Crystal	Symmetry	Method	Remark	Result
O3-KCrS₂	-	DFT (PBE)	-	energy of formation -0.95 eV/atom
TeSe₂	P2₁2₁2	hybrid DFT (HSE06)	-	calculated least direct gap 1.49 eV
Bi₂B₂O₃Te₃	R32	r2SCAN+rVV10	-	energy of formation -1.39 eV/atom
Cr₃VO₅N	P1	the learned potential PET-OMATPES, at its own relaxed structure and not DFT's	-	volume in a learned potential, at its own relaxed structure 9.78 Å³ per atom; formation energy in a learned potential, at its own relaxed structures -2.202 eV per atom; energy above rivals in a learned potential, at its own relaxed structures 38 meV per atom
magnesium vanadium nitride Mg₂VN₃	Cmc2₁	DFT (r2SCAN)	-	energy of formation -1.16 eV/atom
GeNBr	Cm	r2SCAN+rVV10	-	energy of formation -0.37 eV/atom
europium palladium gold phosphide EuPd₂AuP	P4/nmm	DFT (r2SCAN)	-	largest atomic moment 6.77 μB; magnetisation 0.85 T; size of the spin polarisation at Fermi level 44 %; lead of parallel spins over the best other order 5 meV per magnetic atom
lanthanum zirconium fluoride LaZrF₇	P2₁/m	r2SCAN+rVV10	the crystal is unstable	energy of hydrolysis to HF 0.76 eV per H₂O